According to LDA, the (100) surface of BeZnSn2As4 (space group I-4) (8.6 Å film) (remark: doubtful: it includes the strain energy of another functional's geometry) has a γ_surf of 1.01 J/m2.

At the r²SCAN level, Al_Ga (4-fold site) in SrRh₂Ga₂ (space group Cmme) (1 out of 12) shows a substitutional energy of -0.17 eV.